Calculated properties

10H-ZnS [P63mc], (11-20) surface; r2SCAN; γ_surf: 0.54 J/m^2
orthorhombic La6Rh3Au(100) surface [Amm2, no. 38]; r2SCAN; γ_surf: 0.63 J/m^2
cubic CaZrPd2(111) surface [Fm-3m, no. 225]; r2SCAN; γ_surf: 1.07 J/m^2
triclinic Ni7PtSi8(02-1) surface [P-1, no. 2], no spin; r2SCAN+rVV10; γ_surf: 2.15 J/m^2